gallium phosphide, technetium atom occupying a gallium lattice site, charge -1, spin 1/2, about C3v symmetry, nucleus: P with 4 Ga at 2.35 to 2.36 Å, 5.88 Å from the atom with the most spin, mean of 3 alike / r2SCAN on HSE06 geometries (remark: the isotropic part lacks core polarization) / A_iso(³¹P) 55.7 MHz / ³¹P dipolar HFC A_dip (A∥ = A_iso + 2A_dip) 2.16 MHz
cubic InP (F-43m), In on the P site (InP), charge -1, spin 1/2, about Cs symmetry, nucleus: P with 4 In at 2.54 to 2.61 Å, 4.14 Å from the atom with the most spin, mean of 2 alike / r2SCAN on HSE06 geometries (remark: the isotropic part lacks core polarization) / A_iso(³¹P) 81.3 MHz / ³¹P dipolar HFC A_dip (A∥ = A_iso + 2A_dip) 15.2 MHz